Calculated properties

compound  symmetry  case  functional  result
La2Al3Si  Pmm2  (010) surface  RPBE  ΔE_ads of undissociated CO at the RPBE level -2.17 eV
hexagonal MgBa3Sb2O9  P6_3/mmc  -  r2SCAN+rVV10  calculated density 6.45 g/cm³; ΔE vs. competing phases -84 meV per atom; cohesive energy 5.26 eV/atom
(100)-oriented monoclinic GdLi3Br6 surface  C2  -  the study of adsorption in HSE06 (starting from r2SCAN+rVV10's structures)  adsorption energy E_ads of CO calculated with the HSE06 hybrid functional -0.164 eV
hexagonal InBiO2  P6_3/mmc  -  r2SCAN, for its lowest face  surface energy 0.72 J/m²; Φ 3.82 eV